When CaSr7Ba5 in No. 12 is calculated with r2SCAN, the mean Bader charge (Ba) is 0.28 e, the mean Bader charge (Sr) is -0.09 e and the mean Bader charge (Ca) is -0.72 e.